With r2SCAN molecular dynamics, we obtain for the recoil ejection of W from the surface of bare WC(0001), ending in W (kick along the outward normal to the W atom, which has 3 W-C bonds to the surface and is outermost, 0.88 nm² cell at 0 K) (remark: not checked against measurements; the free atom's calculated spin isn't the real one's) an outward kinetic energy left to the W once it has escaped (estimated after a recoil of 13.21 eV) of 0.14 eV, an outward kinetic energy left to the W once it has escaped (estimated after a recoil of 13.94 eV) of 0.81 eV and an outward kinetic energy left to the W once it has escaped (estimated after a recoil of 17.59 eV) of 4.44 eV.
With rev-vdW-DF2, we obtain for solid In2(C12H27O4Si)2(Me)4 (C12H27O4Si has SMILES CC(C)(C)O[Si]([O-])(OC(C)(C)C)OC(C)(C)C) (molecular crystal, space group Pnn2, 2 formula units per primitive cell, hypothetical packing copied from the Al analogue) (remark: the real compound may be bridged, and far less volatile) a mean In-O bond length of 2.231 Å, a mean In-C bond length of 2.163 Å, a shortest intermolecular C-H contact of 2.74 Å, a shortest intermolecular H-H contact of 2.24 Å, a shortest intermolecular C-C contact of 3.72 Å and a shortest intermolecular In-C contact of 4.36 Å.